According to HSE06, selenium-site nitrogen in CaCdSn2Se4 (No. 10) (on the 2m position with fractional coordinates 0.26, 0, 0.76) has a (0/−) CTL above the VBM of 0.00 eV and a (0/−) CTL below the CBM of 0.27 eV.